DFT results

In6Ir4Ba, film with its surfaces parallel to the (001) planes, thickness ≈ 10 Å, indices referred to the ordered cell
functional: optB88-vdW
average DOS within approximately ±0.2 eV of the Fermi level: 0.703 states/eV per atom

(110)-oriented InNb3 surface (space group No. 123), 7.2 Å thin film
functional: r2SCAN+SOC
average DOS within approximately ±0.2 eV of the Fermi level: 0.949 states/eV per atom

(10-10)-oriented MnTiBa2Se6 surface (space group No. 164), 6.0 Å thin film
functional: HSE06
remark: not the ground state
average DOS within approximately ±0.2 eV of the Fermi level: 0.179 states/eV per atom
degree of spin polarisation around E_F: 94.71 %
highest spin moment of any atom: 3.622 Bohr magnetons

(11-20)-oriented Hf2CSb surface (space group No. 194), 6.8 Å thin film
functional: rev-vdW-DF2
average DOS within approximately ±0.2 eV of the Fermi level: 0.505 states/eV per atom

MoTaTe4 (space group No. 31), 2D slab, 1-layer
functional: MS-PBEl
average DOS within approximately ±0.2 eV of the Fermi level: 0.310 states/eV per atom

Au6MgBa2Si (space group No. 166)
functional: PBEsol
remark: doubtful
average DOS within approximately ±0.2 eV of the Fermi level: 0.366 states/eV per atom

(010)-oriented CoSc2Si2 surface (space group No. 12), 3.9 Å thin film
functional: HSE06
average DOS within approximately ±0.2 eV of the Fermi level: 0.362 states/eV per atom

PtAg3 (space group I4/mmm)
functional: LDA
average DOS within approximately ±0.2 eV of the Fermi level: 0.303 states/eV per atom
mean carrier speed at the Fermi energy: 8.941 10⁵ m/s

VRuAg2 (space group P4/nmm)
functional: r2SCAN
average DOS within approximately ±0.2 eV of the Fermi level: 0.494 states/eV per atom

Au3Hf2 (space group No. 129)
functional: rev-vdW-DF2
average DOS within approximately ±0.2 eV of the Fermi level: 0.330 states/eV per atom

Pd2LaSrAs2 (space group No. 164)
functional: PBEsol
average DOS within approximately ±0.2 eV of the Fermi level: 0.268 states/eV per atom
Hill-averaged shear modulus G_H: 34.77 GPa
VRH-averaged elastic modulus E: 91.74 GPa
elastic modulus C11: 163.8 GPa
elastic modulus C12: 102.9 GPa
elastic modulus C13: 41.37 GPa

(100)-oriented AuPtW surface (space group No. 129), 5.5 Å thin film
functional: HSE06
average DOS within approximately ±0.2 eV of the Fermi level: 0.446 states/eV per atom